We ran r2SCAN on r2SCAN+rVV10 geometries on hafnium substituting for aluminum at the 180-degree domain wall on (21-30) in wurtzite AlN (IDB* with kinks 2.5 u.c. apart, migration step = shift of the existing kinks, q = +1, A_wall = 82 Å² per defect) (remark: not checked against measurements) and found that its energy barrier for moving the defect-free domain wall over the same wall area is 1.027 eV.